one Ru atom on free-standing graphene with a six-atom hole (one ring) whose 6 rim atoms are replaced by O, where it lands; r²SCAN+rVV10; QTAIM charge of Ru 0.80 e; Hirshfeld spin moment of Ru 1.03 μB; net spin magnetization 2 μB; shortest Ru–C interatomic distance 1.90 Å; shortest Ru–O interatomic distance 1.92 Å
Ru(0001), with a full layer of H in fcc hollows, surface Ru atom (bonded to 2 H and 9 Ru; level with the adsorbate-free surface's top heavy atom; one of 3 alike) beside reacted CH3 (turned into CH4 (with H from the slab, with no bond to the surface)), coverage 0.99 per nm²; r²SCAN on r²SCAN+rVV10 geometries (remark: other products may be lower); net Bader charge of the ruthenium atom in the ground state 0.13 e; net Bader charge of the core-ionized ruthenium atom, core-hole charge included -0.18 e
tetragonal TiAlN2 (I41/amd, no. 141), interstitial Ru diffusion, ordered phase of the alloy; r²SCAN; QTAIM charge of Ru in the ground-state configuration -0.78 e; local magnetic moment on Ru in the most stable configuration 0.0 μB; defect-induced volume change upon relaxation, lowest-energy state 26.3 Å³; shortest Ru-N distance in the lowest-energy state 1.94 Å; shortest Ru-Al distance in the lowest-energy state 2.13 Å; shortest Ru-Ti distance in the lowest-energy state 2.31 Å
bare amorphous InGaZnO4, Ru atom (bonded to 10 C, and to Zn of the surface) of intact adsorbed Ru(EtCp)2, coverage 0.86 per nm²; r²SCAN on r²SCAN+rVV10 geometries (remark: one small patch, and a learned potential made the glass; a bond of the surface opens); net Bader charge of the ruthenium atom in the ground state 0.55 e; net Bader charge of the core-ionized ruthenium atom, core-hole charge included 0.31 e; extra electrons in the adsorbate's Bader volumes with the core hole relative to the ground state (overestimate of charge transfer) 0.20
hexagonal ZrB2 (zirconium diboride) (P6/mmm, no. 191), Ru diffusion via vacancies, substitutional on the Zr site, paired with V_Zr; r²SCAN; Bader charge on Ru at the saddle point -0.08 e; magnetic moment of Ru at the transition state 0.15 μB; relaxation volume at the saddle point -1.7 Å³; shortest Ru–B separation in the transition-state geometry 2.30 Å; shortest Ru–Zr separation in the transition-state geometry 2.61 Å
bare RuAl(110), surface Ru atom (bonded to 6 Al and 4 Ru, and to Mg of the adsorbate; level with the adsorbate-free surface's top heavy atom; one of 2 alike) beside reacted MgCp2 (split into C5H5Mg (on Al and Ru) and C5H5 (on Ru)), coverage 1.00 per nm²; r²SCAN on r²SCAN+rVV10 geometries (remark: other products may be lower); net Bader charge of the ruthenium atom in the ground state -1.94 e; net Bader charge of the core-ionized ruthenium atom, core-hole charge included -1.73 e
Ru atom inserted into amorphous TaB2, optimized from starting points in the largest free-volume pockets, avg. over sites; r²SCAN (remark: a learned potential made the glass); net atomic charge of Ru at its resting site from Bader analysis -0.32 e; volume of the Bader basin of Ru at its resting site 13.9 Å³; magnetic moment on Ru at its relaxed site 0.0 μB; minimum interatomic distance to Ru at its resting site 2.08 Å
sp²-bonded a-BN with one extra Ru atom, in the +2 charge state, mean over the most stable site of each cell; r²SCAN (remark: the glass is a bond-switching model); QTAIM charge of Ru 0.88 e; net spin magnetization 0.7 μB
cubic TiN (titanium nitride) (Fm-3m, no. 225), Ru interstitial; r²SCAN; q_Bader(Ru) 0.16 e; atomic magnetic moment of ruthenium 0.0 μB; relaxation volume 23.9 Å³; d_min(Ru-N) 1.96 Å; d_min(Ru-Ti) 2.05 Å
0.5 ML O(3-fold hollow)/Mo(110)-(2×1), Ru atom (in C8H8O2Ru; bonded to 4 C, and to O and 3 Mo of the surface) of reacted tricarbonyl(1,3-cyclohexadiene)ruthenium (split into C8H8O2Ru (on Mo and O) and CO (on Mo)), adsorbed at an areal density of 0.89/nm²; r²SCAN on r²SCAN+rVV10 geometries (remark: other products may be lower); net Bader charge of the ruthenium atom in the ground state 0.59 e; net Bader charge of the core-ionized ruthenium atom, core-hole charge included 0.25 e; extra electrons in the adsorbate's Bader volumes with the core hole relative to the ground state (overestimate of charge transfer) 0.97
cubic Al (aluminum) (Fm-3m, no. 225), substitutional Ru atom, supercell with 108 lattice sites; r²SCAN; q_Bader(Ru) -3.20 e; d_min(Ru-Al) 2.76 Å; displacement of Ru from the ideal lattice site 0.00 Å; CN(Ru) 12; relaxation volume -8.9 Å³; hydrostatic component of the elastic dipole, Tr(P)/3 -5.2 eV
bare Ir(111), Ru atom (bonded to H and 10 C) of intact adsorbed Ru(EtCp)2, coverage 0.98 per nm²; r²SCAN on r²SCAN+rVV10 geometries (remark: partly dissociated, with a bond stretched by over 18%; at best metastable, as a reacted form is lower); net Bader charge of the ruthenium atom in the ground state 0.64 e; net Bader charge of the core-ionized ruthenium atom, core-hole charge included 0.34 e; extra electrons in the adsorbate's Bader volumes with the core hole relative to the ground state (overestimate of charge transfer) 0.71
an extra Ru atom in amorphous HfO2, charge +3, mean over cells' lowest sites; r²SCAN (remark: a learned potential made the glass); QTAIM charge of Ru 1.45 e; net spin magnetization 1 μB
Ru atom inserted into amorphous GeSe2, in charge state 0, mean value across supercells; r²SCAN (remark: a learned potential made the glass; the guest binds to a flaw of the glass in some cells); Q_Bader(Ru) at the initial minimum of the migration path 0.24 e; total spin moment at the initial state (IS) of the hop 0 μB; nearest-neighbour distance of Ru in the initial state of migration 2.42 Å; strain energy of the glass in the initial state of migration 2.12 eV
interstitial Ru impurity in hydrogenated silicon carbonitride dielectric (amorphous SiCN:H, [H] = 39 at.%), in the +3 charge state, mean over the most stable site of each cell; r²SCAN (remark: the glass is a bond-switching model; charge or spin leaves the guest in some cells; an electronic state is unsure); QTAIM charge of Ru 0.59 e; net spin magnetization 1 μB